atomic H on CO-precovered Rh(111) (4.0 CO/nm²), 1.01 nm² cell
functional: rev-vdW-DF2
shortest bond from adsorbate H to surface Rh: 1.84 Å